Within r2SCAN, rhombohedral Ir1 Li1 Rh3 Y1 [R3m] is found to have a calculated density of 9.95 g/cm^3, a formation energy with respect to competing phases of 29 meV atom⁻¹, a cohesive energy (E_coh) of 5.31 eV per atom and a total DOS at the Fermi energy of 0.79 per eV per atom.

Ba2MgF6 [P-3m1] was studied in r2SCAN, where its static εr equals 12.0.

Within r2SCAN+rVV10, orthorhombic Pb1 S3 Zr1 [Pnma] is found to have an orientation-averaged dn/dp of 14.74 10⁻³ per GPa, a largest stress-optical coefficient of 35.9 per TPa, a maximum M2 (longitudinal acoustic mode) of 34.84 10⁻¹⁵ s³/kg and a highest value of the Brillouin figure n⁷p²/(ρv) of 2576 10⁻⁹ m² s/kg.

Within r2SCAN, for one domain at 0 K, orthorhombic Na2 S3 Si1 [Cmc2_1] is found to have a magnitude of the longitudinal piezoelectric coefficient d33 along c of 6.4 pC/N.

Within r2SCAN+rVV10 with independent particles and r2SCAN+rVV10's gap, where absorption reaches 1 per μm, rhombohedral Cd1 Li4 N2 [R3m] is found to have a threshold energy hν for an absorption coefficient of 1 per micron of 1.21 eV.

tetragonal Ge2 Sb1 Y4 [I-42d] was studied in r2SCAN, where its atomic volume equals 25.9 Å³/atom.

TlTa2Te4 [R-3m] was studied in r2SCAN+rVV10, where its free-carrier plasma frequency along the direction where it is highest equals 3.05 eV and its mean plasma frequency ωp,∥ parallel to the layers equals 3.05 eV.

tetragonal Cs1 Cu2 S2 [I4/mmm] (wavelength: 1400, thickness: 10) was studied in r2SCAN, where its minimum plasma energy over polarizations equals 1.09 eV, its width of the transparency window above the lowest plasmon equals 0.59 eV, its optical reflectance for 1400 nm light equals 62 %, its plasmonic quality factor −ε1/ε2 at 1400 nm equals 4.14, its perceptual lightness L* equals 58 and its red–green coordinate a* equals -15.